DFT results

Formula, Space group, System, Functional, Remark, Result
PtRh2Fe, "P4/mmm, tetragonal", "neutral Fe-on-Pt antisite defect (FePt), 32-atom supercell", BEEF-vdW, -, D(E) averaged from about 0.4 eV below to about 0.4 eV above E_F 1.013 states/eV per atom; spin polarisation of the electronic states near the Fermi level 0.12 %; net spin magnetisation per cell 34.36 Bohr magnetons; largest atomic spin magnetic moment 3.115 Bohr magnetons
In3SeF7, -, "neutral vacancy on the F sublattice (VF) (site 1 of 3) in a sheet, 33-atom supercell", r2SCAN+D3(BJ)-ATM, "doubtful: the moment doesn't fit the electron count, so bands are partly filled on this k-mesh", net spin magnetisation per cell 0.527 Bohr magnetons; largest atomic spin magnetic moment 0.030 Bohr magnetons
magnetite (Fe3O4), Fd-3m, "Br substituting for O, 1 in 16", PBEsol, "doubtful: the cells may be in different spin or electronic states, so their differences needn't come from the stated change", D(E) averaged from about 0.4 eV below to about 0.4 eV above E_F 0.841 states/eV per atom; spin polarisation of the electronic states near the Fermi level -58.65 %; net spin magnetisation per cell 38.61 Bohr magnetons; largest atomic spin magnetic moment 3.672 Bohr magnetons
Bi3InTe6, Cmc21, "(010) surface, 7.6 Å film", HSE06, -, calculated smallest valence-to-conduction band gap at the same k-point 1.361 eV
V2Pd3S8, -, ultrathin sheet, r2SCAN, -, conduction band minimum below the vacuum level 5.17 eV
tungsten monohydride, "P-3m1, trigonal", "substitutional Ta on the W site (TaW), substituted fraction x = 1/18", MS0, -, D(E) averaged from about 0.4 eV below to about 0.4 eV above E_F 0.382 states/eV per atom
MoTaS3Te, "P2/m, monoclinic", "substitutional W on the Mo site (WMo), substituted fraction x = 1/4", rMS-RPBEl, -, D(E) averaged from about 0.4 eV below to about 0.4 eV above E_F 0.450 states/eV per atom
GaBiO3, "Pnma, orthorhombic", "(100) surface plane, 8.4 Å thick", r2SCAN+D3(BJ), -, conduction band minimum below the vacuum level 3.00 eV
Al4Ag3CuCo2, "Amm2, orthorhombic", -, EAM (force field), doubtful: the cell and its end members may not have kept one structure, excess enthalpy over a mechanical mixture of I4/mmm CoCu2Al2 and I4/mmm CoAg2Al2 7.518 meV atom⁻¹
V3Ta4C7, "R-3m, rhombohedral", "substitutional Mn on the vanadium site (Mn_{V}) (site 2 of 2), dopant: Mn, 16.7%", r2SCAN, -, D(E) averaged from about 0.4 eV below to about 0.4 eV above E_F 0.422 states/eV per atom; spin polarisation of the electronic states near the Fermi level -2.32 %; net spin magnetisation per cell 2.269 Bohr magnetons; largest atomic spin magnetic moment 2.648 Bohr magnetons
Al4ZnGeN6, "Cm, monoclinic", "neutral Zn-on-Al antisite defect (ZnAl) (site 2 of 2), 36-atom supercell, elemental reference states", r2SCAN, -, energy of formation 4.67 eV
Mn2MgP2O8F2, "P1, triclinic", "neutral vacancy on the F sublattice (VF) (next to 1 Mg and 1 Mn), 30-atom supercell", LDA, -, net spin magnetisation per cell 17 Bohr magnetons; largest atomic spin magnetic moment 4.436 Bohr magnetons
PbTiO4, "I4_1md, tetragonal", "neutral vacancy on the O sublattice (VO) (next to 1 Pb and 2 Ti), 24-atom supercell, elemental reference states", SevenNet-l3i5 (machine-learned potential), doubtful: the cell's symmetry or starting geometry may have kept it from a lower structure, energy of formation 1.00 eV
Ba2P7I, "P2_1/m, monoclinic", "neutral vacancy on the P sublattice (VP) (site 5 of 5), 40-atom supercell", GW (G0W0@r2SCAN), -, calculated maximum gap around the Fermi energy 1.367 eV; calculated energy separation between the highest filled and lowest empty states 1.367 eV
rhombohedral perovskite lanthanum gallium oxide, -, "substitutional Mo on the Ga site (MoGa), substituted fraction x = 1/8", PBEsol, -, net spin magnetisation per cell 3 Bohr magnetons; largest atomic spin magnetic moment 1.614 Bohr magnetons
Al4Co8NbTi3, "Pm-3m, cubic", -, MACE-MPA-0 (machine-learned potential), -, Hill-averaged shear modulus G_H 88.27 GPa; VRH-averaged elastic modulus E 231.2 GPa; largest normal-mode wavenumber at the simulation cell's Brillouin-zone center 359.6 cm^-1; excess enthalpy over a mechanical mixture of Fm-3m TiCo2Al and Fm-3m NbCo2Al -3.109 meV atom⁻¹; Hill-averaged Poisson ratio 0.310; longitudinal acoustic velocity (polycrystalline average) 6.891 km s⁻¹
V2YK3O8, "P-3m1, trigonal", "substitutional Cl on the O site (Cl_{O}) (2-fold site), dopant: Cl, 12.5%", mBJ, -, net spin magnetisation per cell 1 Bohr magnetons; largest atomic spin magnetic moment 0.923 Bohr magnetons
Ni2PdP, "Cmcm, orthorhombic", "(001) surface plane, 9.7 Å thick", HSE06, -, calculated band gap 0.00 eV
Sn2AuCo3, "P-3m1, trigonal", "(10-10) surface plane, 14.9 Å thick", PBEsol, -, D(E) averaged from about 0.2 eV below to about 0.2 eV above E_F 0.923 states/eV per atom; spin polarisation of the electronic states near the Fermi level -31.48 %; largest atomic spin magnetic moment 1.384 Bohr magnetons
InAgSr3, "Cmcm, orthorhombic", "(001) surface plane, 8.5 Å thick", r2SCAN+D3(BJ)-ATM, -, D(E) averaged from about 0.2 eV below to about 0.2 eV above E_F 0.855 states/eV per atom
AgAu2RhMg4, "R-3m, rhombohedral", "(11-20) surface plane, 11.3 Å thick", PBEsol, -, work function Φ 4.17 eV
Au4ScMg2Sr, "R-3m, rhombohedral", -, r2SCAN, -, D(E) averaged from about 0.4 eV below to about 0.4 eV above E_F 0.522 states/eV per atom
Sn2TaS3Se3, "P3m1, trigonal", "neutral S-on-Se antisite defect (SSe) (site 1 of 3), 36-atom supercell, elemental reference states", PET-OMat-S (machine-learned potential), doubtful: it includes the strain energy of another functional's geometry, energy of formation -0.27 eV
RuSeTe, "P2_13, cubic", "(001) surface plane, 9.2 Å thick", HSE06, -, calculated band gap 1.29 eV